DFT results

Calculations on gaseous (SiH3)2O (name: disiloxane) with PBE0-D3(BJ)//ωB97X-D3(BJ) (remark: not checked against measurements) yield a vertical ionization potential of 10.77 eV and an adiabatic ionization energy (AIE) of 10.38 eV.